DFT results

monoclinic hafnia (P2_1/c), tin on the hafnium site adjacent to copper at an interstitial site (Sn_{Hf}–Cu_{i}), charge +1, atom: Sn with 7 O at 2.05 to 2.54 Å and 1 Cu at 2.54 Å, part of the defect; r²SCAN; Sn Bader charge q (ground state): 2.52 e
Mo3Si (Pm-3n), added Sn atom, having taken the site of one Si, which it pushed off; r²SCAN; Sn Bader charge: -0.31 e; Sn site moment, m(Sn): 0 μ_B; defect relaxation volume: 28.5 Å^3; closest Sn-Mo contact: 2.78 Å